Computed values

PET-OMAD-S (machine-learned potential) predicts that Al1 C1 Hf2 [R3m] (using the Hf2GaC cell parameters) (remark: without LO-TO splitting) has a highest zone-center phonon of 607 cm-1. GGA-PBEsol predicts that Zr2PdZn3In2 [P-4m2] has a formation energy of -0.28 eV/atom.